Computed values

Compound & Symmetry & System & Functional & Remark & Result \\
\hline
zircon-type BiVO$_{4}$ & - & substitutional Co on the Bi site, doped with 12.5% cobalt & PBEsol & - & net μ$_{spin}$ per cell 4 μ_B; largest atomic spin magnetic moment 2.821 μ_B \\
TaWMo$_{2}$S$_{8}$ & Pm, #6 & neutral Mo on the S site (site 5 of 8), 24-atom simulation cell, with respect to the elemental phases & PET-OMat-S (machine-learned potential) & doubtful: it includes the strain energy of another functional's geometry & E$_{form}$ 4.25 eV \\
AgZnPO$_{4}$ & I$\bar{4}$, #82 & - & HSEsol & - & electron effective mass m* 0.45 m_0 \\
HfZr$_{3}$Pd$_{2}$ & P4mm, #99 & - & HSE06 & - & electronic density of states near the Fermi level (within about 0.2 eV) 0.524 states/eV per atom \\
(100)-oriented MgTiZn surface & P4/nmm, #129 & 7.9 Å slab & MS-B86bl & - & electronic density of states near the Fermi level (within about 0.2 eV) 0.777 states/eV per atom \\
Zr4Cu4SiGe3As4 & I-42m & - & HSE06 & doubtful: it includes the strain energy of another functional's geometry & ZrCuGeAs–ZrCuSiAs mixing energy (P4/nmm endmembers as reference) 1.426 meV atom⁻¹ \\
Sc4In2AlN7 & Cm & neutral Sc vacancy (site 1 of 4), 42-atom cell & PBEsol & doubtful: the cell isn't fully relaxed & net μ$_{spin}$ per cell 0.000 μ_B; largest atomic spin magnetic moment 0.000 μ_B \\
BaSr$_{2}$RhO$_{5}$ & Immm, #71 & substitutional Bi on the Rh site, 1 of 4 replaced & HISS & - & net μ$_{spin}$ per cell 2 μ_B; largest atomic spin magnetic moment 0.716 μ_B \\
Sr$_{6}$CSeCl$_{6}$ & P4/mmm, #123 & neutral Cl vacancy defect (site 1 of 3), simulation box of 28 atoms & PBE0 & - & computed maximum bandgap in the neighbourhood of the Fermi energy 0.798 eV; computed electronic gap between occupied and empty levels 0.798 eV; net μ$_{spin}$ per cell 1 μ_B; largest atomic spin magnetic moment 0.041 μ_B \\
D022 VPd3 & I4/mmm & Ag substituting for Pd (site 1 of 2), 1 in 24 & PBEsol & doubtful & substitution energy 0.58 eV \\
Ca$_{2}$Ir$_{2}$InSn$_{3}$ & Cm, #8 & - & SOGGA & doubtful: it includes the strain energy of another functional's geometry & heat of formation -0.58 eV per atom \\
La$_{2}$SnO & - & (001)-cut slab, thickness t ≈ 9 Å (ordered-cell indices), Lu substitution at the outermost La sites & PBEsol & - & avg. NN distance r$_{NN}$ 2.483 angstrom; thickness t measured between outermost atomic centres 5.764 angstrom; nearest-neighbor distance between a substituted site and the rest of the film 2.049 angstrom \\